Calculated properties

## (110) Sc2IrPt surface (space group P4/mmm, no. 123), 9.1 Å thin film
LDA results
theoretical band gap: 0.00 eV

## (11-20) Sc2Ir3Zn surface (space group P-3m1, no. 164), 13.3 Å thin film
EV93 results
theoretical band gap: 0.00 eV

## (11-20) PdZnF6 surface (space group R-3, no. 148), 5.0 Å thin film
r²SCAN results
theoretical band gap: 1.71 eV

## (101) Zr4CoPd surface (space group P4/mcc, no. 124), 8.2 Å thin film
r²SCAN+rVV10 results
theoretical band gap: 0.00 eV